First-principles data

When orthorhombic Hf₂Te (hafnium telluride) (space group Cmcm, no. 63) (at the lattice parameters of Ti₂Te) is calculated with DFT-PBEsol, the near-Fermi-level density of states (DOS, window half-width ≈ 0.2 eV) is 0.595 states/eV per atom. We ran r2SCAN-L on Ni3Sn-type Ti₃In (uniaxial [11̄00] strain of +0.5%) and found that its near-Fermi-level density of states (DOS, window half-width ≈ 0.2 eV) is 0.942 states/eV per atom. We ran DFT-PBEsol on tetragonal Mo₇Pt intermetallic (space group P4/mmm, no. 123) and found that its near-Fermi-level density of states (DOS, window half-width ≈ 0.2 eV) is 1.044 states/eV per atom. We ran r2SCAN+rVV10 on trigonal Ge₃S₄Te₂ (space group P3m1, no. 156) (biaxially strained by -0.5% in the (0001) plane) and found that its near-Fermi-level density of states (DOS, window half-width ≈ 0.2 eV) is 0.444 states/eV per atom. We ran DFT (r2SCAN) on rhombohedral BeCu₄S₅ (beryllium copper sulfide) (space group R3m, no. 160) (biaxially strained by +0.5% in the (112̄0) plane) and found that its near-Fermi-level density of states (DOS, window half-width ≈ 0.2 eV) is 0.637 states/eV per atom, its E(ε) − E(0) is 0.286 meV atom⁻¹ and its average in-plane normal stress (+ tensile, − compressive) is 0.699 GPa. When WC (space group P4/nmm) (+2.25% biaxial strain in the (100) plane, other dimensions held) is calculated with DFT-PBEsol, the near-Fermi-level density of states (DOS, window half-width ≈ 0.2 eV) is 0.490 states/eV per atom, the ⟨vF⟩ is 7.064 10⁵ m/s, the E(ε) − E(0) is 25.56 meV atom⁻¹ and the average in-plane normal stress (+ tensile, − compressive) is 16.80 GPa. We ran WC on cubic CrC (chromium carbide) (space group Fm3̄m, no. 225) (-3% biaxial strain in (001), no Poisson relaxation) and found that its near-Fermi-level density of states (DOS, window half-width ≈ 0.2 eV) is 0.961 states/eV per atom, its ⟨vF⟩ is 3.382 10⁵ m/s and its maximum local spin moment is 0.000 μ_B. When tetragonal Hf₃Mn₂Pd intermetallic (space group P4/mmm, no. 123) (biaxially strained by -1% in the (110) plane) is calculated with SCAN+rVV10, the near-Fermi-level density of states (DOS, window half-width ≈ 0.2 eV) is 0.272 states/eV per atom. We ran r2SCAN+rVV10 on tetragonal NiPd₅Si₃ (nickel palladium silicide) (space group I4̄m2, no. 119) and found that its near-Fermi-level density of states (DOS, window half-width ≈ 0.2 eV) is 0.445 states/eV per atom. We ran OFR2 on rhombohedral Nb₂GeSe₂ (space group R3̄m, no. 166) (uniaxial [11̄00] strain of -2.4%) (remark: doubtful: the average over energy may be far from the value at the Fermi level itself, and can even change the other way) and found that its near-Fermi-level density of states (DOS, window half-width ≈ 0.2 eV) is 0.533 states/eV per atom. When rhombohedral Mn₂PdNiSb₂ (manganese palladium nickel antimonide) (space group R3m, no. 160) (+2% biaxial strain in (0001), no Poisson relaxation) is calculated with DFT (r2SCAN), the near-Fermi-level density of states (DOS, window half-width ≈ 0.2 eV) is 0.315 states/eV per atom, the spin polarisation of the electronic states near the Fermi level is 39.51 % and the maximum local spin moment is 4.098 μ_B. When tetragonal V₅Te₄ (vanadium telluride) (space group I4/m, no. 87) (under an applied pressure of 1.5 GPa) is calculated with BEEF-vdW (remark: doubtful), the near-Fermi-level density of states (DOS, window half-width ≈ 0.2 eV) is 1.006 states/eV per atom, the spin polarisation of the electronic states near the Fermi level is 19.37 % and the maximum local spin moment is 1.291 μ_B. When tetragonal CeNi₂P₂ (cerium nickel phosphide) (space group I4/mmm, no. 139) (biaxially strained by +1.6% in the (100) plane) is calculated with LDA (VWN) (remark: doubtful: the average over energy may be far from the value at the Fermi level itself, and can even change the other way), the near-Fermi-level density of states (DOS, window half-width ≈ 0.2 eV) is 1.175 states/eV per atom. When cubic Pb₂CuReO₆ (lead copper rhenium oxide) (space group Fm3̄m, no. 225) is calculated with AM05, the near-Fermi-level density of states (DOS, window half-width ≈ 0.2 eV) is 0.530 states/eV per atom, the spin polarisation of the electronic states near the Fermi level is -31.25 % and the maximum local spin moment is 0.284 μ_B. When Y2Co5P2 (space group P4/mmm) is calculated with MS-PBEl, the near-Fermi-level density of states (DOS, window half-width ≈ 0.2 eV) is 0.339 states/eV per atom, the spin polarisation of the electronic states near the Fermi level is 1.42 % and the maximum local spin moment is 1.268 μ_B. We ran DFT-PBEsol on tetragonal TiMoCo₃Ga₃ intermetallic (space group P4̄m2, no. 115) and found that its near-Fermi-level density of states (DOS, window half-width ≈ 0.2 eV) is 0.676 states/eV per atom. When hexagonal LaGe₄C₄ (space group P6̄m2, no. 187) is calculated with WC, the near-Fermi-level density of states (DOS, window half-width ≈ 0.2 eV) is 0.376 states/eV per atom. When rhombohedral Mn₃Fe₂Pd₂ intermetallic (space group R3m, no. 160) (at the lattice parameters of Mn₃Fe₂Co₂) is calculated with DFT-PBEsol, the near-Fermi-level density of states (DOS, window half-width ≈ 0.2 eV) is 1.324 states/eV per atom. When PtCo3Al4 (space group P4/mmm) is calculated with DFT (r2SCAN), the near-Fermi-level density of states (DOS, window half-width ≈ 0.2 eV) is 0.289 states/eV per atom, the Voigt–Reuss–Hill shear modulus is 119.1 GPa, the polycrystalline Young's modulus (Hill) is 298.5 GPa, the elastic stiffness c11 is 383.4 GPa, the elastic stiffness c12 is 82.57 GPa and the elastic stiffness c13 is 149.5 GPa. When InScBi (space group P4/nmm) (on the lattice of MgScBi) is calculated with DFT (r2SCAN), the near-Fermi-level density of states (DOS, window half-width ≈ 0.2 eV) is 0.776 states/eV per atom. When tetragonal Sc₄Fe intermetallic (space group I4/m, no. 87) (uniaxial [001] strain of +3%, laterally clamped) is calculated with DFT (r2SCAN), the near-Fermi-level density of states (DOS, window half-width ≈ 0.2 eV) is 0.934 states/eV per atom, the E(ε) − E(0) is 8.454 meV atom⁻¹ and the applied uniaxial stress (σ > 0 for tension) is 4.181 GPa. When orthorhombic CoIrAgCu intermetallic (space group Pmm2, no. 25) is calculated with DFT-PBEsol, the near-Fermi-level density of states (DOS, window half-width ≈ 0.2 eV) is 1.136 states/eV per atom, the ⟨vF⟩ is 2.763 10⁵ m/s, the spin polarisation of the electronic states near the Fermi level is -50.89 %, the Voigt–Reuss–Hill shear modulus is 60.84 GPa, the polycrystalline Young's modulus (Hill) is 165.8 GPa and the maximum local spin moment is 1.565 μ_B. When cubic Rb₂UBr₆ (rubidium uranium bromide) (space group Fm3̄m, no. 225) is calculated with HLE17 (remark: doubtful), the near-Fermi-level density of states (DOS, window half-width ≈ 0.2 eV) is 0.906 states/eV per atom and the spin polarisation of the electronic states near the Fermi level is 100 %. We ran PBEsol+SOC on tetragonal MgZrAu intermetallic (space group P4/nmm, no. 129) and found that its near-Fermi-level density of states (DOS, window half-width ≈ 0.2 eV) is 0.370 states/eV per atom.